Computed values

HSE06 hybrid DFT predicts that Ag6BiF12 (space group R-3) has a computed band gap of 0.17 eV.
AMSET without the carriers' screening of phonons (r2SCAN's bands fitted to HSE06's, with spin-orbit coupling) gives hexagonal LiI a relative contribution of polar optical phonons to hole scattering in the pure crystal at 600 K of 90 %, a p-type power factor anisotropy at 600 K (AMSET, best-axis peak over worst-axis value at the same doping) of 1.1, an AMSET best-axis power factor S²σ at optimal hole doping at 600 K of 4.6 μW/(cm K²), a hole conductivity σp from AMSET (10¹⁹ holes/cm³, 600 K) of 4 S/cm and an AMSET-calculated mobility at 600 K for a hole concentration of 10¹⁹ cm⁻³ of 3 cm² V⁻¹ s⁻¹.
r2SCAN meta-GGA predicts that Ag2ZnGeTeS3 (space group Cm) has a ρ_calc of 5.13 g/cm³, an energy above the convex hull of competing phases of 65 meV per atom and a cohesive energy (E_coh) of 3.15 eV atom⁻¹.
r2SCAN+U predicts that MgCoGe2O6 (space group C2/c) has a ρ_calc of 4.91 g/cm³ and an energy above the convex hull of competing phases of 8 meV per atom.
r2SCAN meta-GGA gives Ba6Rh2Ag (space group P-31m) an average volume per atom of 44.9 Å³ per atom.
r2SCAN meta-GGA predicts that the (100) facet of MgNiAl3 (space group P21/m) (no spin) has a surface energy of 1.23 J/m^2.
r2SCAN+U predicts that FeTiO3 (space group Cc) has a computed Kane energy parameter of the lowest vertical band-to-band transition of 0.05 eV, a computed energy of the absorption threshold above the fundamental gap of 0.07 eV, a birefringence at 589 nm of 0.179 and a 589 nm refractive index of 2.58. In the lab, FeTiO3 (ilmenite, R-3) shows a refractive index of 2.7 (at 589 nm, in the basal plane).
r2SCAN meta-GGA gives Ho3Ni6In2 (space group Im-3m) (remark: 4f moments left out) a magnetization M of 0.00 μB per atom.
r2SCAN meta-GGA predicts that YCrTeO6 (space group P-31c) has a magnetization M of 0.00 μB per atom.
r2SCAN meta-GGA predicts that the (011) facet of Ti5P3 (space group Pnma) has a WF of 4.01 eV.
r2SCAN meta-GGA gives Cu2HgSiTeS3 (space group Cm) a ΔHf of -0.38 eV atom⁻¹.
G0W0@r2SCAN, with spin-orbit coupling where it matters, averaged at 300 K, over all directions gives In4AsP3 (space group Amm2) a ⟨mh*⟩ (G₀W₀) of 0.47 mₑ.